Computed values

DFT (r2SCAN) predicts that Ba3Rh4Zn2 (C2/m) has a reflectance (450 nm) of 50 %, a reflectance (550 nm) of 49 %, a reflectance (633 nm) of 53 % and a reflectance (650 nm) of 54 %.
DFT (r2SCAN) predicts that Ag2 Pr1 Si2 (I4/mmm, #139) has a reflectance (450 nm) of 46 %, a reflectance (550 nm) of 45 %, a reflectance (633 nm) of 47 % and a reflectance (650 nm) of 48 %.
DFT (r2SCAN) predicts that Pd8 Sb1 Si2 (C2/m, #12) has a reflectance (450 nm) of 50 %, a reflectance (550 nm) of 54 %, a reflectance (633 nm) of 55 % and a reflectance (650 nm) of 56 %.
DFT (r2SCAN) predicts that Cu1 Rh1 Zn4 (Cmcm, #63) has a reflectance (450 nm) of 50 %, a reflectance (550 nm) of 53 %, a reflectance (633 nm) of 60 % and a reflectance (650 nm) of 62 %.
DFT (r2SCAN) predicts that ordered NbW0.5Mo0.5 (F-43m, #216) has a reflectance (450 nm) of 58 %, a reflectance (550 nm) of 58 %, a reflectance (633 nm) of 59 % and a reflectance (650 nm) of 60 %.
DFT (r2SCAN) gives Mo3 V1 Zr2 (R-3m, #166) a reflectance (450 nm) of 61 %, a reflectance (550 nm) of 66 %, a reflectance (633 nm) of 64 % and a reflectance (650 nm) of 64 %.
DFT (r2SCAN) predicts that Ta6WRh (I4/mmm) has a reflectance (450 nm) of 55 %, a reflectance (550 nm) of 58 %, a reflectance (633 nm) of 61 % and a reflectance (650 nm) of 62 %.
DFT (r2SCAN) predicts that Cu2 In1 Mn1 S4 (I-42m, #121) has a reflectance (450 nm) of 26 %, a reflectance (550 nm) of 19 %, a reflectance (633 nm) of 15 % and a reflectance (650 nm) of 14 %.
DFT (r2SCAN) gives MoMn2GeN (P4/mmm) a reflectance (450 nm) of 52 %, a reflectance (550 nm) of 55 %, a reflectance (633 nm) of 53 % and a reflectance (650 nm) of 53 %.
DFT (r2SCAN) predicts that Ag5 Ca1 Mg7 (Imm2, #44) has a reflectance (450 nm) of 70 %, a reflectance (550 nm) of 82 %, a reflectance (633 nm) of 86 % and a reflectance (650 nm) of 87 %.
DFT (r2SCAN) gives B2 Ba1 Ir2 (Fddd, #70) a reflectance (450 nm) of 46 %, a reflectance (550 nm) of 43 %, a reflectance (633 nm) of 39 % and a reflectance (650 nm) of 38 %.
DFT (r2SCAN) predicts that Ag5 Al5 Ba2 (Pmmm, #47) has a reflectance (450 nm) of 58 %, a reflectance (550 nm) of 60 %, a reflectance (633 nm) of 60 % and a reflectance (650 nm) of 60 %.
DFT (r2SCAN) predicts that Au4 Mg2 Zn1 (C2/m, #12) has a reflectance (450 nm) of 70 %, a reflectance (550 nm) of 72 %, a reflectance (633 nm) of 79 % and a reflectance (650 nm) of 80 %.
DFT (r2SCAN) predicts that Hf5Rh4Cu (P4/mmm) has a reflectance (450 nm) of 29 %, a reflectance (550 nm) of 45 %, a reflectance (633 nm) of 61 % and a reflectance (650 nm) of 63 %.
DFT (r2SCAN) gives B2 In1 Ir2 (Fddd, #70) a reflectance (450 nm) of 41 %, a reflectance (550 nm) of 39 %, a reflectance (633 nm) of 40 % and a reflectance (650 nm) of 40 %.
DFT (r2SCAN) predicts that As2 Ba1 Pt1 (Cmcm, #63) has a reflectance (450 nm) of 37 %, a reflectance (550 nm) of 43 %, a reflectance (633 nm) of 48 % and a reflectance (650 nm) of 49 %.
DFT (r2SCAN) gives Ca1 Cu2 Mg4 (P42/mnm, #136) a reflectance (450 nm) of 77 %, a reflectance (550 nm) of 82 %, a reflectance (633 nm) of 81 % and a reflectance (650 nm) of 81 %.
DFT (r2SCAN) gives Ge3 Pd4 Y2 Zn1 (P-4m2, #115) a reflectance (450 nm) of 40 %, a reflectance (550 nm) of 53 %, a reflectance (633 nm) of 55 % and a reflectance (650 nm) of 55 %.
DFT (r2SCAN) gives Ni1 Rh1 Sn4 (I4/mcm, #140) a reflectance (450 nm) of 53 %, a reflectance (550 nm) of 54 %, a reflectance (633 nm) of 55 % and a reflectance (650 nm) of 56 %.
DFT (r2SCAN) gives Ag2 Ca2 Ge1 (C2/c, #15) a reflectance (450 nm) of 57 %, a reflectance (550 nm) of 58 %, a reflectance (633 nm) of 59 % and a reflectance (650 nm) of 59 %.
DFT (r2SCAN) gives Ag1 Ge1 Ir1 Sr1 (P4/nmm, #129) a reflectance (450 nm) of 42 %, a reflectance (550 nm) of 46 %, a reflectance (633 nm) of 54 % and a reflectance (650 nm) of 56 %.
DFT (r2SCAN) predicts that Bi1 Hf1 Pd6 (P4/mmm, #123) has a reflectance (450 nm) of 58 %, a reflectance (550 nm) of 60 %, a reflectance (633 nm) of 53 % and a reflectance (650 nm) of 53 %.
DFT (r2SCAN) gives Ba1 Ca2 Pd1 Sr1 (P4/mmm, #123) a reflectance (450 nm) of 38 %, a reflectance (550 nm) of 61 %, a reflectance (633 nm) of 61 % and a reflectance (650 nm) of 63 %.
DFT (r2SCAN) predicts that Ir1 Pt1 Rh1 (P3m1, #156) has a reflectance (450 nm) of 75 %, a reflectance (550 nm) of 77 %, a reflectance (633 nm) of 79 % and a reflectance (650 nm) of 79 %.